| Crystal | Space group | Case | Functional | Remark | Isotropic ¹⁷O hyperfine coupling a [MHz] | Axial ¹⁷O hyperfine coupling b (A∥ = a + 2b) [MHz] | Quadrupole coupling eQVzz/h of ¹⁷O [MHz] | Net spin on the atom (in its Voronoi cell) [electrons] |
|---|---|---|---|---|---|---|---|---|
| MgO | Fm-3m | vacancy of Mg, charge +1, spin 3/2, about C2v symmetry, nucleus: O with 5 Mg at 2.12 to 2.23 Å, 2.97 Å from the atom with the most spin | DD-PBE0 on HSE06 geometries | HSE06, which gave the structure, may spread the hole too far | -17.2 | -39.6 | -15.1 | 0.808 |